Computed values

*CH2C(O)O → *CHC(O)O + *H over Ru(10-15) by harmonic transition-state theory on RPBE//rev-vdW-DF2 → log10 of the forward rate constant in s⁻¹ (200 °C) 4.0, log10 of the forward rate constant in s⁻¹ (300 °C) 5.6, log10 of the forward rate constant in s⁻¹ (400 °C) 6.7, log10 of the backward rate constant in s⁻¹ (300 °C, per site at unit coverages) 7.1